Sn4Hf5 in P63/mcm, r2SCAN lattice parameters and atomic positions; r²SCAN with spin–orbit coupling; average carrier speed at the Fermi level: 4.12 ×10⁵ m/s
Lu4B3C4 in P-1, r2SCAN-optimized geometry with lattice parameters a < b < c; DFT-PBEsol; average carrier speed at the Fermi level: 5.79 ×10⁵ m/s
Nb5Ni4P4 in I4/m, r2SCAN structure; hybrid DFT (HSE06); average carrier speed at the Fermi level: 3.70 ×10⁵ m/s
fluorite-type Sn2Pt in Fm-3m, r2SCAN lattice parameters and atomic positions; LAK; average carrier speed at the Fermi level: 10.6 ×10⁵ m/s
BiAgCa in P63/mmc, r2SCAN lattice parameters and atomic positions; DFT-PBEsol (remark: without dispersion, so weakly bound layers or chains may lie too far apart; its Fermi surface is small, so slight doping could change this greatly); average carrier speed at the Fermi level: 5.09 ×10⁵ m/s
Rh2Y3Si3 in Cmcm, r2SCAN-optimized geometry with lattice parameters a < b < c; r²SCAN with spin–orbit coupling; average carrier speed at the Fermi level: 2.95 ×10⁵ m/s
Li2CdPb in Fm-3m, r2SCAN structure; hybrid DFT (HSE06); average carrier speed at the Fermi level: 12.0 ×10⁵ m/s
PdNiP in P-62m, r2SCAN lattice parameters and atomic positions; hybrid DFT (HSE06); average carrier speed at the Fermi level: 5.48 ×10⁵ m/s